Calculated properties

At the r²SCAN+D3(BJ) level, monoclinic In₃GaTeS₃ (space group Pm) shows a lowest optical phonon frequency at Γ (imaginary shown as negative) of 41.75 cm-1, an average high-frequency dielectric constant of 10.02 and a mean long-wavelength refractive index of 3.165.

At the HISS level, LaSc2NC2 (space group P-3m1) shows an average volume per atom of 14 Å3/atom.